Calculated properties

1. Gd2B in R-3m: HSE03 total magnetic moment per atom 5.38 μB per atom
2. Fe2Ni2Al in R-3m: LDA total magnetic moment per atom 1.21 μB per atom
3. Mn₄Fe₂GeSi in P4̄m2, #115, at 16 GPa: AM05 (remark: doubtful) total magnetic moment per atom 0.51 μB per atom
4. HfAuCoZn in F4̄3m, #216: SCAN (remark: not the ground state) total magnetic moment per atom 0.46 μB per atom